Simulation summary

Calculations on an In atom (bonded to 5 O; to 4 O without the defect; 3.03 Å from the defect) at an O vacancy holding two H (charge +2; as one H on metal and a hydroxyl; the missing O was bonded to 2 In and 1 Ga; nearest metals Ga at 1.8 Å, In at 2.1 Å, In at 3.0 Å, Ga at 3.7 Å and Ga at 3.7 Å) in a-InGaZnO4 with r2SCAN (remark: not checked against measurements; a learned potential made the glass; without the cell's charged background, about 0.2 eV higher per unit of positive charge; with the core hole its sign may differ) yield an In 1s BE shift (initial state only) vs. mean In BE of the defect-free film of 0.10 eV and an initial-state chemical shift of the In 1s XPS binding energy from the same atom's defect-free value of 0.25 eV.